First-principles data

With DFT-r2SCAN, we obtain for Ba<sub>3</sub>Mo<sub>2</sub>O<sub>6</sub>N<sub>2</sub> in R-3m a volume of 17.1 Å³ per atom. With DFT-r2SCAN, we obtain for Sc<sub>4</sub>SiC<sub>2</sub>S in P-6m2 a colour CIELAB (L*) of 73, a colour CIELAB (a*) of -2, a colour CIELAB (b*) of 8 and a colour CIELAB (C*) of 8. With r2SCAN+U, we obtain for Ti<sub>17</sub>O<sub>24</sub>N<sub>6</sub> in C2 an elastic constant (C11) of 329 GPa, an elastic constant (C12) of 148 GPa, an elastic constant (C13) of 124 GPa, an elastic constant (C22) of 281 GPa, an elastic constant (C23) of 95.3 GPa and an elastic constant (C33) of 281 GPa. Calculations on La<sub>2</sub>RhAl<sub>3</sub> in R-3m with DFT-r2SCAN (remark: metallic, and in good metals electrons carry most of the heat) yield a bulk over shear modulus of 1.91, a longitudinal sound speed of 4.87 km/s, a transverse sound speed of 2.70 km/s, a mean sound speed of 3.01 km/s, a Debye temperature of 326 K and a minimum lattice thermal conductivity of 0.75 W/(m K). Calculations on KMn<sub>2</sub>InCl<sub>8</sub> in C2/m with r2SCAN+U+rVV10 shifted to the HSE06 gap yield a refractive index at 589 nm (at 16° from a) of 1.78, a refractive index at 589 nm (along b) of 1.81 and a refractive index at 589 nm (at 28° from c) of 1.83. With DFT-r2SCAN, we obtain for NaLiBaSn in F-43m a volume of 28.2 Å³ per atom. Calculations on Ag<sub>3</sub>MnSe<sub>4</sub> in I-42m with r2SCAN+rVV10 yield a density of 5.84 g/cm³. With r2SCAN+U, we obtain for Sr2CoPoO6 in P21/c a mean Bader basin volume (Sr) of 16.1 Å³, a mean Bader basin volume (Co) of 8.9 Å³, a mean Bader basin volume (Po) of 11.6 Å³ and a mean Bader basin volume (O) of 13.5 Å³.